- rhombohedral MoSi$_{2}$N$_{4}$ (R3m): HSE06 computed smallest valence-to-conduction band separation at the same k-point 2.88 eV, computed fundamental gap including spin–orbit effects 2.53 eV; vs measured: MoSi2N4 (P-6m2): band gap 1.94 eV (film, 2D layer grown by CVD)
- K3Ba3NbO7 (R3): HSE06 computed smallest valence-to-conduction band separation at the same k-point 4.69 eV, crystal density 4.66 g/cm^3, ΔE vs. competing phases 69 meV atom⁻¹
- In3TaS4 (I-43m): HSE06 computed smallest valence-to-conduction band separation at the same k-point 2.83 eV, crystal density 4.79 g/cm^3, ΔE vs. competing phases 188 meV atom⁻¹
- monoclinic Li$_{2}$FeO$_{2}$ (C2/m): r²SCAN+U computed smallest valence-to-conduction band separation at the same k-point 2.93 eV
- monoclinic Ag$_{2}$Nb$_{3}$O$_{7}$F$_{3}$ (Cc): HSE06 computed smallest valence-to-conduction band separation at the same k-point 3.40 eV, computed fundamental gap including spin–orbit effects 3.31 eV
- hexagonal RbNbTe$_{2}$ (P6$_{3}$/mmc): r²SCAN+rVV10 computed smallest valence-to-conduction band separation at the same k-point 0.88 eV
- tetragonal NaGd$_{2}$Al$_{3}$Si$_{2}$O$_{12}$ (I4$_{1}$/acd): HSE06 computed smallest valence-to-conduction band separation at the same k-point 5.77 eV
- triclinic (NH$_{4}$)$_{2}$ThW$_{6}$(HS$_{3}$)$_{2}$(S$_{2}$)$_{4}$S$_{2}$Cl$_{12}$ (P$\bar{1}$): HSE06+D3 computed smallest valence-to-conduction band separation at the same k-point 3.04 eV, computed fundamental gap including spin–orbit effects 2.89 eV, crystal density 4.23 g/cm^3, ΔE vs. competing phases 150 meV atom⁻¹